At the GGA-PBEsol level, Nb_2 on clean distorted-cubic TaN(100) (lowest-energy structure found, unreacted with the surface) (remark: the same calculation in r2SCAN+rVV10 missed its lab check; the program warned about an electronic state; a soft, vacancy-free slab, unlike the real crystal) shows an energy released per atom on forming the adsorbed cluster from free gas-phase atoms (positive if exothermic) of 5.98 eV.
According to harmonic transition-state theory on optB88-vdW//rev-vdW-DF2, the reaction Ru(Me-amd)2(CO)2* → Ru(CH3NC(CH3)NCH2)(Me-amd)(CO)2* + H* on Al/Ru-terminated RuAl(110) (Me-amd: N,N'-dimethylacetamidinate) (remark: the same calculation in rev-vdW-DF2 missed its lab check on barriers) has a log₁₀ of the forward rate constant k$_{f}$ (s⁻¹) at 200 °C of 9.9, a log₁₀ of the forward rate constant k$_{f}$ (s⁻¹) at 300 °C of 10.5, a log₁₀ of the forward rate constant k$_{f}$ (s⁻¹) at 400 °C of 10.8, a log10 of the reverse reaction rate per site in s⁻¹ at unit coverages and 300 °C of 2.9 and a log10 of the reaction probability per gas-surface collision at 300 °C of 0.0.